Within r2SCAN meta-GGA, Tl(BF4)F (space group P-1) is found to have a 2p orbital population per F atom (occupied states) of 5.5 and an occupied F 2p band centre relative to the VBM of -3.28 eV. Sc5GeSb2 (space group Pnma) was studied in r2SCAN meta-GGA, where its 3d orbital population per Sc atom (occupied states) equals 1.9, its occupied Sc 3d band center relative to the Fermi level equals -1.70 eV, its 4s orbital population per Ge atom (occupied states) equals 1.4, its occupied Ge 4s band center relative to the Fermi level equals -8.73 eV, its 4p orbital population per Ge atom (occupied states) equals 3.5 and its occupied Ge 4p band center relative to the Fermi level equals -2.37 eV. BaBiO3 (space group R3) was studied in r2SCAN meta-GGA, where its 2p orbital population per O atom (occupied states) equals 5.1 and its occupied O 2p band centre relative to the VBM equals -2.22 eV. Within r2SCAN meta-GGA, HfTiMnCo (space group P4mm) is found to have a 5d orbital population per Hf atom (occupied states) of 3.2, an occupied Hf 5d band center relative to the Fermi level of -2.37 eV, a 3d orbital population per Ti atom (occupied states) of 2.9, an occupied Ti 3d band center relative to the Fermi level of -1.87 eV, a 3d orbital population per Mn atom (occupied states) of 6.0 and an occupied Mn 3d band center relative to the Fermi level of -1.26 eV. Within r²SCAN+U, RbTiP2O7 (space group P21/c) is found to have a 2p orbital population per O atom (occupied states) of 4.9 and an occupied O 2p band centre relative to the VBM of -5.15 eV. Within r2SCAN meta-GGA, Pd8Sn2Bi (space group Immm) is found to have a 4d orbital population per Pd atom (occupied states) of 9.4, an occupied Pd 4d band center relative to the Fermi level of -2.94 eV, a 5s orbital population per Sn atom (occupied states) of 1.3, an occupied Sn 5s band center relative to the Fermi level of -8.25 eV, a 5p orbital population per Sn atom (occupied states) of 2.6 and an occupied Sn 5p band center relative to the Fermi level of -3.91 eV. Within r2SCAN meta-GGA, Ba(NO2)2·H2O (space group P6_5) is found to have a 2p orbital population per O atom (occupied states) of 4.6 and an occupied O 2p band centre relative to the VBM of -3.90 eV. Na2Fe(PO4)F (space group Pbcn) was studied in r²SCAN+U, where its 2p orbital population per F atom (occupied states) equals 5.8 and its occupied F 2p band centre relative to the VBM equals -5.06 eV. Within r2SCAN meta-GGA, Na2ThUN4 (space group P2/m) is found to have a 6d orbital population per Th atom (occupied states) of 1.8, an occupied Th 6d band centre relative to the VBM of -2.50 eV, a 5f orbital population per Th atom (occupied states) of 0.7, an occupied Th 5f band centre relative to the VBM of -1.42 eV, a 6d orbital population per U atom (occupied states) of 2.0 and an occupied U 6d band centre relative to the VBM of -2.72 eV. Within r2SCAN meta-GGA, zeta-FeZn13 is found to have a 3d orbital population per Fe atom (occupied states) of 7.2, an occupied Fe 3d band center relative to the Fermi level of -2.13 eV, a 3d orbital population per Zn atom (occupied states) of 10 and an occupied Zn 3d band center relative to the Fermi level of -7.94 eV. Within r2SCAN meta-GGA, RbAl(SeO4)2 (space group P-3m1) is found to have a 4p orbital population per Rb atom (occupied states) of 6.0, an occupied Rb 4p band centre relative to the VBM of -7.71 eV, a 3p orbital population per Al atom (occupied states) of 0.8, an occupied Al 3p band centre relative to the VBM of -6.14 eV, a 4p orbital population per Se atom (occupied states) of 1.4 and an occupied Se 4p band centre relative to the VBM of -5.62 eV. Within r2SCAN meta-GGA, TiCrGaC (space group P6_3mc) is found to have a 3d orbital population per Ti atom (occupied states) of 2.8, an occupied Ti 3d band center relative to the Fermi level of -2.72 eV, a 3d orbital population per Cr atom (occupied states) of 5.0, an occupied Cr 3d band center relative to the Fermi level of -2.58 eV, a 4s orbital population per Ga atom (occupied states) of 1.2 and an occupied Ga 4s band center relative to the Fermi level of -6.36 eV. Within r²SCAN+rVV10, AgTe2Se (space group I4mm) is found to have a 4p orbital population per Se atom (occupied states) of 4.3 and an occupied Se 4p band center relative to the Fermi level of -3.67 eV. Within r²SCAN+U, V6O7F5 (space group C2) is found to have a 3d orbital population per V atom (occupied states) of 3.0, an occupied V 3d band center relative to the Fermi level of -2.78 eV, a 2p orbital population per O atom (occupied states) of 5.0, an occupied O 2p band center relative to the Fermi level of -4.32 eV, a 2p orbital population per F atom (occupied states) of 5.6 and an occupied F 2p band center relative to the Fermi level of -6.73 eV. LaCe3Pr2N6 (space group C2/m) was studied in r2SCAN meta-GGA, where its 5d orbital population per La atom (occupied states) equals 1.5, its occupied La 5d band center relative to the Fermi level equals -2.51 eV, its 4f orbital population per La atom (occupied states) equals 0.2, its occupied La 4f band center relative to the Fermi level equals -2.35 eV, its 5d orbital population per Ce atom (occupied states) equals 1.6 and its occupied Ce 5d band center relative to the Fermi level equals -2.81 eV. Cu2(NO3)4·5H2O (space group C2/c) was studied in r²SCAN+U+rVV10, where its 3d orbital population per Cu atom (occupied states) equals 9.2, its occupied Cu 3d band centre relative to the VBM equals -3.22 eV, its 2p orbital population per N atom (occupied states) equals 1.8, its occupied N 2p band centre relative to the VBM equals -7.98 eV, its 1s orbital population per H atom (occupied states) equals 0.4 and its occupied H 1s band centre relative to the VBM equals -7.38 eV. Within r2SCAN meta-GGA, Ti4NbIn3 (space group I4/mmm) is found to have a 5p orbital population per In atom (occupied states) of 2.5 and an occupied In 5p band center relative to the Fermi level of -2.76 eV. Na2EuMgSb2 (space group Pmc2_1) was studied in r²SCAN+rVV10, where its 5d orbital population per Eu atom (occupied states) equals 1.6, its 4f orbital population per Eu atom (occupied states) equals 6.9, its occupied Eu 4f band centre relative to the VBM equals -0.23 eV, its 5s orbital population per Sb atom (occupied states) equals 1.6, its occupied Sb 5s band centre relative to the VBM equals -9.41 eV and its 5p orbital population per Sb atom (occupied states) equals 4.4. Ti6Rh5Pt (space group Immm) was studied in r2SCAN meta-GGA, where its 3d orbital population per Ti atom (occupied states) equals 2.8, its occupied Ti 3d band center relative to the Fermi level equals -2.39 eV, its 4d orbital population per Rh atom (occupied states) equals 8.3, its occupied Rh 4d band center relative to the Fermi level equals -3.29 eV, its 5d orbital population per Pt atom (occupied states) equals 8.9 and its occupied Pt 5d band center relative to the Fermi level equals -4.40 eV. Within r²SCAN+rVV10, CsLiTl2Se2 (space group Pmc21) is found to have a 5p orbital population per Cs atom (occupied states) of 6.0, an occupied Cs 5p band centre relative to the VBM of -8.34 eV, a 6s orbital population per Tl atom (occupied states) of 1.7, an occupied Tl 6s band centre relative to the VBM of -4.56 eV, a 6p orbital population per Tl atom (occupied states) of 1.2 and a 4p orbital population per Se atom (occupied states) of 4.9. Within r2SCAN meta-GGA, V4Cr2Ga3C3 (space group C2/c) is found to have a 4p orbital population per Ga atom (occupied states) of 2.3, an occupied Ga 4p band center relative to the Fermi level of -3.50 eV, a 2p orbital population per C atom (occupied states) of 3.3 and an occupied C 2p band center relative to the Fermi level of -4.67 eV. Within r2SCAN meta-GGA, Ca3Ag7Ga4 (space group C2/m) is found to have a 4d orbital population per Ag atom (occupied states) of 9.8, an occupied Ag 4d band center relative to the Fermi level of -5.15 eV, a 4s orbital population per Ga atom (occupied states) of 1.5, an occupied Ga 4s band center relative to the Fermi level of -6.33 eV, a 4p orbital population per Ga atom (occupied states) of 2.8 and an occupied Ga 4p band center relative to the Fermi level of -2.39 eV. Within r2SCAN meta-GGA, CaYAuSe3 (space group P2_1/m) is found to have a 4d orbital population per Y atom (occupied states) of 1.9, a 5d orbital population per Au atom (occupied states) of 9.7, an occupied Au 5d band center relative to the Fermi level of -4.36 eV, a 4p orbital population per Se atom (occupied states) of 4.9 and an occupied Se 4p band center relative to the Fermi level of -2.98 eV. Na2UPu2S6 (space group C2/m) was studied in r²SCAN+rVV10, where its 3p orbital population per S atom (occupied states) equals 4.6 and its occupied S 3p band centre relative to the VBM equals -3.24 eV. RhPtZn6 (space group Fmmm) was studied in r2SCAN meta-GGA, where its 4d orbital population per Rh atom (occupied states) equals 8.8, its occupied Rh 4d band center relative to the Fermi level equals -2.31 eV, its 5d orbital population per Pt atom (occupied states) equals 9.3, its occupied Pt 5d band center relative to the Fermi level equals -3.64 eV, its 3d orbital population per Zn atom (occupied states) equals 10 and its occupied Zn 3d band center relative to the Fermi level equals -7.68 eV. Within r2SCAN meta-GGA, La2PdIn8 (space group P4/mmm) is found to have a 5s orbital population per In atom (occupied states) of 1.1, an occupied In 5s band center relative to the Fermi level of -5.39 eV, a 5p orbital population per In atom (occupied states) of 1.8 and an occupied In 5p band center relative to the Fermi level of -2.82 eV. MgCd(AsO4)F (space group C2/c) was studied in r2SCAN meta-GGA, where its 4d orbital population per Cd atom (occupied states) equals 10, its occupied Cd 4d band centre relative to the VBM equals -5.98 eV, its 4s orbital population per As atom (occupied states) equals 0.5, its occupied As 4s band centre relative to the VBM equals -8.00 eV, its 4p orbital population per As atom (occupied states) equals 1.2 and its occupied As 4p band centre relative to the VBM equals -4.17 eV. Ba2YV3O11 (space group P2_1/c) was studied in r2SCAN meta-GGA, where its 2p orbital population per O atom (occupied states) equals 4.9 and its occupied O 2p band centre relative to the VBM equals -1.78 eV. Within r2SCAN meta-GGA, Ho3CuSnS7 (space group P6_3) is found to have a 5d orbital population per Ho atom (occupied states) of 1.8, a 3d orbital population per Cu atom (occupied states) of 9.7, an occupied Cu 3d band centre relative to the VBM of -1.74 eV, a 5s orbital population per Sn atom (occupied states) of 1.2, an occupied Sn 5s band centre relative to the VBM of -8.72 eV and a 5p orbital population per Sn atom (occupied states) of 1.9. Zr6PdN (space group P-1) was studied in r2SCAN meta-GGA, where its 4d orbital population per Zr atom (occupied states) equals 2.9, its occupied Zr 4d band center relative to the Fermi level equals -1.71 eV, its 4d orbital population per Pd atom (occupied states) equals 9.2, its occupied Pd 4d band center relative to the Fermi level equals -3.81 eV, its 2p orbital population per N atom (occupied states) equals 4.1 and its occupied N 2p band center relative to the Fermi level equals -5.03 eV. Ca4PdAl3 (space group Pmm2) was studied in r2SCAN meta-GGA, where its 4d orbital population per Pd atom (occupied states) equals 9.6, its occupied Pd 4d band center relative to the Fermi level equals -3.23 eV, its 3p orbital population per Al atom (occupied states) equals 2.9 and its occupied Al 3p band center relative to the Fermi level equals -1.67 eV. Ba2EuCmO6 (space group Fm-3m) was studied in r2SCAN meta-GGA, where its occupation number n_6d per Cm atom equals 1.5, its centre of the filled Cm 6d band with respect to the valence band maximum equals -3.40 eV, its occupation number n_5f per Cm atom equals 6.8, its centre of the filled Cm 5f band with respect to the valence band maximum equals -2.07 eV, its 2p orbital population per O atom (occupied states) equals 4.8 and its occupied O 2p band centre relative to the VBM equals -2.54 eV.